First-principles data

Compound & Symmetry & Method & Result \\
\hline
In3Se4 & C2/m & DFT (r2SCAN) & density 5.56 g/cm³; energy above competing phases 70 meV/atom; cohesive energy 3.09 eV/atom \\
cubic Rb8HfS4 & F-43m, No. 216 & r2SCAN+rVV10 & density 2.58 g/cm³; energy above competing phases 162 meV/atom; cohesive energy 2.94 eV/atom; states at Fermi level 0.21 per eV per atom \\
YSbTe4 & P4/nmm & optB86b-vdW & density 6.73 g/cm³; energy above competing phases 37 meV/atom; states at Fermi level 0.29 per eV per atom \\
Cs2MgZn2Te4 & Ibam & DFT (r2SCAN) & density 4.72 g/cm³; energy above competing phases 6 meV/atom; cohesive energy 2.66 eV/atom \\
monoclinic Na2WOF6 & Cm, No. 8 & r2SCAN+U+rVV10 & density 4.40 g/cm³; energy above competing phases -1 meV/atom \\
cubic FeNi7 & Fm-3m, No. 225 & DFT (r2SCAN) & density 9.07 g/cm³; energy above competing phases 17 meV/atom; cohesive energy 4.71 eV/atom; states at Fermi level 0.85 per eV per atom \\
trigonal CaCdS2 & P3m1, No. 156 & DFT (r2SCAN) & density 3.64 g/cm³; energy above competing phases 106 meV/atom; cohesive energy 3.79 eV/atom \\
MoB2S4 & P63/mmc & r2SCAN+rVV10 & density 3.75 g/cm³; energy above competing phases 13 meV/atom; cohesive energy 5.11 eV/atom \\
TcRu5B12 & P-62m & DFT (PBEsol) & density 7.72 g/cm³; energy above competing phases -1 meV/atom; states at Fermi level 0.29 per eV per atom \\
tetragonal Sc2ZrNbN4 & P4/mmm, No. 123 & DFT (r2SCAN) & density 6.07 g/cm³; cohesive energy 6.81 eV/atom; states at Fermi level 0.296 per eV per atom \\
Hf7C5Cl4 & P-3m1 & DFT (r2SCAN) & density 9.34 g/cm³; energy above competing phases 25 meV/atom; cohesive energy 6.93 eV/atom; states at Fermi level 0.43 per eV per atom \\
Tb2Ir2Ge & C2/c & DFT (r2SCAN) & density 12.81 g/cm³; energy above competing phases 3 meV/atom; states at Fermi level 0.61 per eV per atom \\
La4Ga6O15 & Cm & DFT (r2SCAN) & density 5.98 g/cm³; energy above competing phases 17 meV/atom; cohesive energy 5.79 eV/atom \\
rhombohedral (NH4)3Pb3BiTe4F4 & R3m, No. 160 & optB86b-vdW & density 5.25 g/cm³; energy above competing phases 30 meV/atom \\
trigonal GeNbTe3 & P3m1, No. 156 & r2SCAN+D4 & density 6.46 g/cm³; energy above competing phases 80 meV/atom; states at Fermi level 0.48 per eV per atom \\
tetragonal Nb3Ge2 & P4/mbm, No. 127 & DFT (r2SCAN) & density 8.42 g/cm³; energy above competing phases 42 meV/atom; cohesive energy 5.90 eV/atom; states at Fermi level 0.61 per eV per atom \\